Simulation summary

crystal	space group	system	theory	remark	core-level Y 3d binding-energy shift (relative to the same site in the perfect crystal) [eV]	core-level Y 3d binding-energy shift (relative to the mean over Y's sites in the perfect crystal) [eV]
cubic Y2O3	Ia-3	N on O's site, charge -1, atom: Y with 1 N at 2.23 Å and 5 O at 2.26 to 2.38 Å, 2.2 Å from the defect	HSE06 ΔSCF on r²SCAN geometries	such values missed their lab check, which had only other elements	-0.94	-0.97